Simulation summary

I<sub>2</sub>S<sub>2</sub>Ta (001) in #2 / HSE06, with the vacuum from r2SCAN+rVV10 / ionization energy I from DFT-HSE06 5.54 eV / EA (HSE06, most stable surface) 3.41 eV
CsGaS<sub>2</sub>-mC16 in #15 / hybrid DFT (HSE06) / calculated smallest direct gap 4.44 eV